At the DFT (r2SCAN) level, VCoSi [Pnma] shows a density of states within about 0.4 eV of the Fermi level of 0.622 states/eV per atom.